First-principles data

According to LDA, Ga7P6As (R3m) (remark: without LO-TO splitting) has a highest zone-center phonon of 393 cm⁻¹.